compound & space group & system & experiment & functional & remark & result \\
\hline
(110) Ag$_{2}$GeHgS$_{2}$Se$_{2}$ surface & Fmm2 & 8.6 Å thin film & - & HSE06 & - & computed smallest direct gap 1.585 eV \\
(100) AsSbSr$_{3}$ surface & Pmmn & 7.1 Å thin film & - & HSE06 & - & ionization energy 4.07 eV \\
(11$\bar{2}$0) AuGaSc surface & P6$_{3}$/mmc & 6.6 Å thin film & - & LDA & - & computed band gap 0.00 eV \\
Hf$_{4}$MnRh$_{3}$ & P4/mmm & rhodium-site nickel (next to 8 Hf and 6 Rh), substituted fraction x = 1/12 & - & PBEsol & - & density of states within about 0.4 eV of the Fermi level 0.711 states/eV per atom \\
(010) Ge$_{2}$Ni$_{2}$Pd$_{4}$Si surface & Amm2 & 16.3 Å thin film & - & PBEsol & - & surface energy 1.80 J/m2 \\
AgInS$_{2}$ & Pmn2$_{1}$ & - & AgInS2 (chalcopyrite, I-42d): density 5 g/cm³ (low-temperature form) & r²SCAN & - & lattice constant a 4.139 Å; lattice constant b 8.315 Å; lattice constant c 5.802 Å; density 4.771 g/cm³; mean distance to the nearest neighbour 2.450 Å; shortest distance between two atoms 2.377 Å \\
Hf$_{4}$Se$_{10}$Ta & C2/m & neutral copper interstitial, 30-atom simulation cell, with respect to the elemental phases & - & vdW-DF & doubtful: it includes the strain energy of another functional's geometry & defect formation energy 1.17 eV \\
In3GaP2Sb2 & Pm & Al substituting for In (site 1 of 3), 1 in 12 & - & r²SCAN & - & density of states within about 0.4 eV of the Fermi level 0.082 states/eV per atom \\
BaCu$_{4}$P$_{2}$ & C2/m & - & - & PET-OMat-S (machine-learned potential) & - & energy of formation -0.43 eV/atom \\
(110) Cu$_{2}$STe surface & I$\bar{4}$2d & 3.9 Å thin film & - & PBEsol & - & density of states within about 0.2 eV of the Fermi level 0.946 states/eV per atom \\
(111) BIr$_{6}$Sc$_{2}$ surface & Fm$\bar{3}$m & 18.4 Å thin film & - & HSE06 & - & density of states within about 0.2 eV of the Fermi level 0.494 states/eV per atom \\
Al$_{4}$N$_{2}$SSi & Fmm2 & - & - & r²SCAN & - & density 2.701 g/cm³; mean distance to the nearest neighbour 2.067 Å; mean distance from Si to its 4 nearest neighbours 2.314 Å \\
Y2Pt2Bi & P4/mbm & (100) surface, 3.9 Å film & - & r²SCAN & - & density of states within about 0.2 eV of the Fermi level 0.210 states/eV per atom \\
kesterite Cu$_{2}$GeTe$_{4}$Zn & - & copper-site niobium (site 2 of 2), substituted fraction x = 1/8 & - & r²SCAN & - & lattice constant a 6.082 Å; lattice constant c 12.11 Å; mean distance from the doped site to its 4 nearest neighbours 2.689 Å; change in volume per atom 2.944 % \\
F$_{3}$PS$_{4}$Sn$_{3}$ & R3 & neutral sulfur vacancy (site 2 of 2), 33-atom simulation cell, with respect to the elemental phases & - & BEEF-vdW & doubtful: it includes the strain energy of another functional's geometry & defect formation energy 0.79 eV \\
AlNi$_{9}$Ta$_{2}$ & P4/mmm & tantalum-site manganese, substituted fraction x = 1/8 & - & r²SCAN & - & substitution energy -0.87 eV \\
CoV2Se4 & C2/m & - & - & BEEF-vdW & doubtful: the average over energy may be far from the value at the Fermi level itself, and can even change the other way & density of states within about 0.4 eV of the Fermi level 0.789 states/eV per atom \\
(110) AuCuGaSc surface & F$\bar{4}$3m & 6.7 Å thin film & - & r²SCAN+SOC & doubtful: it includes the strain energy of another functional's geometry & surface energy 1.25 J/m2 \\
(10$\bar{1}$0) Co$_{8}$FeNi$_{3}$ surface & P$\bar{3}$1m & 3.7 Å thin film & - & PBEsol & - & density of states within about 0.2 eV of the Fermi level 1.421 states/eV per atom; spin polarisation near the Fermi level -71.17 %; largest spin moment on one atom 2.461 μB \\
MoNb$_{4}$SSe$_{9}$ & R3m & selenium-site antimony (site 8 of 9), x_Sb = 11.1% & - & HSEsol & - & largest spin moment on one atom 0.695 μB \\
Cu$_{3}$IrMg$_{4}$ & P4/mmm & - & - & r²SCAN-L & - & density of states within about 0.4 eV of the Fermi level 0.377 states/eV per atom \\
As$_{3}$In$_{6}$P$_{2}$Sb & P1 & neutral indium vacancy (site 3 of 6), 24-atom simulation cell, with respect to the elemental phases & - & HSE06 & - & defect formation energy 2.74 eV \\
BaCs$_{2}$Sn$_{2}$Te$_{4}$ & C2/m & neutral hydrogen interstitial, supercell size: 27 atoms & - & r²SCAN & - & largest shift of a host atom 0.825 Å \\
(10$\bar{1}$0) Mo$_{4}$Nb$_{3}$W$_{2}$ surface & P$\bar{3}$m1 & 15.5 Å thin film & - & PBEsol & - & surface energy 3.35 J/m2 \\
BiCsGaH & P3m1 & neutral interstitial hydrogen, 36-atom simulation cell, with respect to the elemental phases & - & r²SCAN+D4 & doubtful & defect formation energy 0.78 eV \\
Ga2Al3O8 & C2/m & (100) surface, 13.5 Å film & - & HSE06 & - & work function 7.65 eV \\
Ge$_{6}$Ir$_{7}$Ti$_{4}$ & Im$\bar{3}$m & neutral germanium-on-iridium antisite (6-fold site), 34-atom simulation cell, with respect to the elemental phases & - & HSE06 & doubtful: it includes the strain energy of another functional's geometry & defect formation energy 5.72 eV \\
Al$_{2}$Pd$_{5}$Y & I4/mmm & - & - & rev-vdW-DF2 & - & density of states within about 0.2 eV of the Fermi level 0.265 states/eV per atom \\
Ge$_{2}$Ni$_{4}$Si$_{2}$Zr$_{3}$ & Cm & - & - & MACE-MPA-0 (machine-learned potential) & - & bulk modulus 161 GPa \\
SrNi2Ga2 & - & (101) film, about 12 Å thick (on the ordered crystal's own axes), with In for the outermost Ga & - & MS-PBEl & - & work function 3.91 eV \\
(001) Al$_{8}$Cr surface & I4/mmm & 7.8 Å thin film & - & PBEsol & - & density of states within about 0.2 eV of the Fermi level 0.500 states/eV per atom; largest spin moment on one atom 3.250 μB \\
BiInMgSn & P4mm & - & - & HSE06 & - & computed band gap 0.00 eV \\